First-principles data

- CrHf$_{4}$CN$_{4}$ (space group No. 107): MS0 (remark: doubtful: it includes the strain energy of another functional's geometry) heat of formation -1.4 eV/atom
- Bi$_{4}$ScY$_{3}$O$_{12}$ (space group No. 6): DFT (LDA) (remark: doubtful: it includes the strain energy of another functional's geometry) heat of formation -2.4 eV/atom